According to HSE12s, the (010) surface plane of AlIn$_{2}$P$_{3}$ (Cmc2$_{1}$) (10.5 Å slab) has a calculated energy gap of 1.87 eV.

At the hybrid DFT (HSE06) level, the (100) surface plane of BiZrY (I4/mmm) (4.3 Å slab) shows a calculated energy gap of 0.00 eV.

According to hybrid DFT (HSE06), the (10-10) surface of La3RhAg2In3 (P-62m) (19.5 Å film) has a calculated energy gap of 0.00 eV.

At the hybrid DFT (HSE06) level, the (10-10) surface plane of Ga$_{2}$CuAu$_{4}$Sr (R-3m) (3.8 Å slab) shows a calculated energy gap of 0.00 eV.

According to hybrid DFT (HSE06), the (11-20) surface plane of ZnRbP (P-6m2) (12.2 Å slab) has a calculated energy gap of 1.89 eV.

According to vdW-DF-C09, ordered Ga$_{0.75}$Al$_{0.25}$P$_{0.75}$As$_{0.25}$ (Pm) has a calculated energy gap of 1.23 eV.

At the PBEsol+DMFT level, the (100) surface of Ir2CoNi (I-4m2) (7.2 Å film) shows a calculated energy gap of 0.00 eV.

According to DFT (LDA), Ga4Al2As3P3 (C2) has a calculated energy gap of 1.30 eV.

At the DFT (LDA) level, CaMnCl6 (C2) shows a calculated energy gap of 1.11 eV.

At the DFT (r2SCAN) level, the (11-20) surface plane of NiIr$_{3}$ (P-6m2) (4.0 Å slab) shows a calculated energy gap of 0.00 eV.

According to hybrid DFT (HSE06), the (110) surface plane of Al$_{5}$RhRu$_{4}$ (P4/m) (9.4 Å slab) has a calculated energy gap of 0.00 eV.

At the hybrid DFT (HSE06) level, Ti4Mo3 (R-3m) shows a calculated energy gap of 0.00 eV.

In the lab, bulk SiTe (amorphous) shows an optical gap of 1.24 eV (mobility edge to mobility edge transition, pump-probe reflectivity). At the DFT (LDA) level, a 2D sheet of SiTe (Cmc2$_{1}$) (layer number N = 1) shows a calculated energy gap of 0.42 eV.

At the DFT (LDA) level, the (001) surface of AuHgS (C2/m) (6.5 Å film) shows a calculated energy gap of 0.00 eV.

At the hybrid DFT (HSE06) level, the (0001) surface plane of Ni$_{3}$PtCo$_{3}$ (P6$_{3}$/m) (4.1 Å slab) shows a calculated energy gap of 0.00 eV.

At the hybrid DFT (HSE06) level, the (10-10) surface of IrRh2CoAl4 (R-3m) (3.6 Å film) shows a calculated energy gap of 0.00 eV.

At the DFT-PBEsol level, a (001) slab of Zr$_{3}$As$_{2}$ (about 10 Å thick, with hafnium in place of the outermost zirconium) shows a calculated energy gap of 0.00 eV.

According to DFT (r2SCAN), the (001) surface of TaNb2O6 (P42/mnm) (8.7 Å film) has a calculated energy gap of 0.00 eV.

According to DFT (r2SCAN), CuCa$_{2}$F$_{8}$ (C2/m) (remark: doubtful: the gap is so narrow that the bands may be crossed or inverted) has a calculated energy gap of 0.06 eV.

At the hybrid DFT (HSE06) level, MgCdSSe (Cm) shows a calculated energy gap of 2.60 eV.

When bulk CsVO3 (Pbcm) is measured, the optical gap is 3.4 eV (absorption edge, approximate). According to HSEsol, the (010) surface of CsVO3 (Pbcm) (18.2 Å film) has a calculated energy gap of 4.42 eV.

At the hybrid DFT (HSE06) level, the (100) surface plane of CaRbCl$_{3}$ (P4/mbm) (3.7 Å slab) shows a calculated energy gap of 5.56 eV.

According to HISS+SOC, HgPbBaO$_{2}$Br$_{2}$ (Cm) has a calculated energy gap of 4.09 eV.

According to DFT-PBEsol, AgBi3Te4 (I4/mmm) has a calculated energy gap of 0.00 eV.

According to hybrid DFT (HSE06), a (100) slab of SnLaMg$_{2}$Ge (about 9 Å thick, with aluminum in place of the outermost magnesium) has a calculated energy gap of 0.00 eV.

At the HISS level, the (001) surface plane of VRb$_{2}$Se$_{5}$ (C2) (14.8 Å slab) (remark: not the ground state) shows a calculated energy gap of 0.51 eV.

According to rev-vdW-DF2, a 2D sheet of ScGeBiTe$_{4}$ (R3m) (layer number N = 1) has a calculated energy gap of 0.91 eV.

According to mBEEF, the (010) surface of Ge4S2SeTe (P21/m) (9.8 Å film) has a calculated energy gap of 0.66 eV.

At the r2SCAN+SOC level, the (11-20) surface plane of Y$_{2}$PTe (P6$_{3}$/mmc) (4.1 Å slab) shows a calculated energy gap of 0.00 eV.

At the hybrid DFT (HSE06) level, the (100) surface plane of Al$_{2}$FeMn (I-4m2) (7.2 Å slab) shows a calculated energy gap of 0.00 eV.

According to HISS, a (0001) slab of In$_{3}$Ir$_{2}$ (about 11 Å thick, with cadmium in place of the outermost indium) has a calculated energy gap of 0.00 eV.

At the DFT (LDA) level, NiLaSi$_{2}$ (R-3m) shows a calculated energy gap of 0.00 eV.